We ran PBEsol on CdZn3O4 in P-43m (remark: without LO-TO splitting) and found that its highest zone-center phonon frequency is 511 cm-1. We ran PBEsol on TiIn in #221 (remark: without LO-TO splitting) and found that its highest zone-center phonon frequency is 218 cm-1.